DFT results

| Formula | Symmetry | Case | Method | Remark | Result | experiment |
|---|---|---|---|---|---|---|
| Ni5AuCu2In4 | P3m1 | Co atom occupying a Cu lattice site (next to 3 Au, 5 In and 6 Ni), 1 in 6 | r²SCAN+rVV10 | - | density of states within about 0.4 eV of the Fermi level 0.511 states/eV per atom; spin polarisation near the Fermi level -8.19 %; largest spin moment on one atom 1.845 μB | - |
| Cu2TeBr6 | R-3 | sheet, 1 layer | HSE06+D3 | - | electron affinity 4.19 eV | - |
| (010) Ag2SnSe3 surface | Cmc2_1 | 11.0 Å film | HSEsol | - | calculated smallest direct gap 1.347 eV | - |
| Nb8Zr | C2/m | - | r2SCAN | - | lattice constant a 10.54 Å; lattice constant b 10.02 Å; lattice constant c 3.318 Å; density 8.317 g/cm³; mean distance to the nearest neighbour 2.798 Å; mean distance from Zr to its 8 nearest neighbours 2.974 Å | - |
| MgZn3SeTe3 | Cm | - | r²SCANh | - | calculated widest gap near the Fermi level 2.098 eV; calculated gap between filled and empty levels 2.098 eV | - |
| (101) MgPd5Al4 surface | P4/mmm | 8.9 Å film | PET-MAD-S 1.6 (machine-learned potential) | - | surface energy 1.84 J/m2 | - |
| AlB2-type VB2 | P6/mmm | N substituting for B, 1 in 16 | HSE06 | - | density of states within about 0.4 eV of the Fermi level 0.363 states/eV per atom | - |
| YAg8Al4 | C2/m | In atom occupying an Al lattice site, 1 in 8 | r2SCAN | - | density of states within about 0.4 eV of the Fermi level 0.319 states/eV per atom | - |
| (110) NbPt2 surface | I4/mmm | 4.8 Å film | r²SCAN+rVV10+SOC | - | calculated band gap 0.00 eV | - |
| LiBa3Ru2O9 | P-3m1 | neutral Li interstitial, 30-atom cell, from the pure elements | r2SCAN | - | defect formation energy -1.43 eV | - |
| Au4AgSn | - | (010) surface slab, about 13 Å thick (on the ordered crystal's own axes), with Pd for the outermost Au | PBEsol | - | calculated band gap 0.00 eV | - |
| epsilon-InSe | P-6m2 | Ti substituting for In (site 2 of 2), 1 in 16 | PBEsol+SOC | - | net spin moment of the cell 0.961 μB; largest spin moment on one atom 0.747 μB; largest orbital moment on one atom, in size 0.026 μB | - |
| InAlS3 | - | Se substituting for S (site 1 of 3) in a sheet, 1 in 24 | PBEsol | - | electron affinity 4.64 eV | - |
| RbCl2F | P4/mmm | - | r²SCAN+rVV10 | - | mean electron mass 0.53 m_e | - |
| ZrTi5Fe4Cu2 | I4/mmm | - | MS2 | - | density of states within about 0.4 eV of the Fermi level 0.656 states/eV per atom | - |
| HgGeTe | P3m1 | neutral Hg vacancy, 27-atom cell, from the pure elements | PBEsol | - | defect formation energy 0.29 eV | - |
| Sc2WRh9 | P4/mmm | Cd substituting for Sc, 1 in 8 | r2SCAN | - | density of states within about 0.4 eV of the Fermi level 0.801 states/eV per atom | - |
| (001) Ta2Mn surface | I4/mmm | 19.3 Å film | MS-B86bl | - | density of states within about 0.2 eV of the Fermi level 0.626 states/eV per atom | - |
| Ca3NbN3 | Cmcm | neutral Ca vacancy (4-fold site), 28-atom cell | HLE17 | doubtful: the moment doesn't fit the electron count, so bands are partly filled on this k-mesh | net spin moment of the cell 0.667 μB; largest spin moment on one atom 0.189 μB | - |
| SrV2O5 | P2_1/m | Y atom occupying a Sr lattice site, 1 in 4 | HSE06 | - | calculated widest gap near the Fermi level 2.218 eV; calculated gap between filled and empty levels 0.000 eV | - |
| (10-10) Sc8Te surface | P-62m | 21.7 Å film | PBEsol | - | surface energy 1.40 J/m2 | - |
| KAcSeTe | R3m | - | HSE12 | - | calculated smallest direct gap 3.434 eV | - |
| rock-salt ZnO | - | Y atom occupying a Zn lattice site, 6.25% Y | mBEEF | - | calculated widest gap near the Fermi level 1.547 eV; calculated gap between filled and empty levels 0.000 eV | undoped ZnO (phase not stated): band gap = 3.2 eV (probably optical gap) |
| LaIn2BiSe4 | P2/m | S substituting for Se (next to 2 Bi, 3 In and 1 La), 1 in 16 | optB88-vdW | doubtful: it includes the strain energy of another functional's geometry | substitution energy -0.12 eV | - |
| (100) Co4Ni5 surface | I4/mmm | 11.0 Å film | SOGGA | doubtful: it includes the strain energy of another functional's geometry | surface energy 2.95 J/m2 | - |
| (110) Cs2LiFeCl6 surface | Fm-3m | 10.6 Å film | r²SCAN+rVV10 | not the ground state; doubtful: it includes the strain energy of another functional's geometry | surface energy 0.30 J/m2 | - |
| β-BiFeO3 | - | - | PBEsol | not the ground state | density of states within about 0.4 eV of the Fermi level 0.624 states/eV per atom; spin polarisation near the Fermi level -56.00 %; largest spin moment on one atom 2.850 μB | BiFeO3 (R3c): ordered moment = 3.8 μB (for Fe, approximate) |
| (110) Mg4ZnGa surface | P4/mmm | 9.2 Å film | HSE06 | - | work function 3.86 eV | - |
| Ag3Al7 | C2/m | - | PET-OMAD-S (machine-learned potential) | without LO-TO splitting | top optical phonon 309 cm-1 | - |
| Ga2AlBAs4 | R3m | - | PBEsol | - | volume 20.4 Å³/atom | - |
| (11-20) La2GaAl2Ge surface | P-6m2 | 6.5 Å film | HSE06 | - | calculated band gap 0.00 eV | - |
| W2RuB2 | P4/mbm | neutral B vacancy, 30-atom cell, from the pure elements | OFR2 | doubtful: it includes the strain energy of another functional's geometry | defect formation energy 2.26 eV | - |